Simulation summary

| compound | symmetry | case | theory | remark | result | expt. |
|---|---|---|---|---|---|---|
| chalcopyrite-type ZnGeP₂ | - | Cr on the Zn site, 1 in 8 | HSE06 | doubtful: it includes the strain energy of another functional's geometry | substitution energy 1.07 eV | - |
| La₂Cu₂O₅ | Pbam, No. 55 | - | HSEsol | - | near-Fermi-level density of states (DOS, window half-width ≈ 0.4 eV) 0.176 states/eV per atom | - |
| MgAg₂TeSe₄ (110) | Imma, No. 74 | 13.9 Å film | BLYP | - | near-Fermi-level density of states (DOS, window half-width ≈ 0.2 eV) 0.409 states/eV per atom | - |
| InGa₂As₃ | P1, No. 1 | neutral As-site vacancy (site 3 of 4), 36-atom cell, from the pure elements | vdW-DF3-opt2 | doubtful: it includes the strain energy of another functional's geometry | E_f 2.34 eV | - |
| Ca₂Ni₁₂P₇ | P-6, No. 174 | - | r²SCAN | doubtful: the average over energy may be far from the value at the Fermi level itself, and can even change the other way | near-Fermi-level density of states (DOS, window half-width ≈ 0.4 eV) 0.532 states/eV per atom | - |
| LaNi₂Al₅ | Immm, No. 71 | Mn on the Ni site, 1 in 8 | r²SCAN | - | substitution energy 1.67 eV | - |
| VSnS2Se2 | P2/m | sheet, 2 layers | PBEsol+SOC | doubtful: the cells may differ in a second way, such as a distortion that only some of them made, so their differences needn't come from the stated change | net spin moment 0.13 μ_B/atom | - |
| Mn₃Ni (100) | I4/mmm, No. 139 | 7.0 Å film | PET-OMat-S (machine-learned potential) | - | surface energy σ 2.41 J/m^2 | - |
| CoCrS₂Br₂ | P2₁/m, No. 11 | atomically thin sheet, 2 layers | vdW-DF | - | net spin moment 0.50 μ_B/atom | - |
| CoAlCl₆ | - | Rh on the Co site in a sheet, 1 in 4 | r²SCAN | - | substitution energy -0.05 eV | - |
| CoAl₆Ge₂ | P31m, No. 157 | neutral Al-site vacancy (10-fold site), 27-atom cell | HISS | - | near-Fermi-level density of states (DOS, window half-width ≈ 0.4 eV) 0.234 states/eV per atom | - |
| scheelite-type LuVO₄ | - | - | CAM-B3LYP | - | calculated widest DOS gap near the Fermi level EF 7.355 eV; calculated highest occupied to lowest unoccupied eigenvalue gap 7.355 eV | LuVO4 (I41/amd): band gap = 3.8 eV (single crystal) |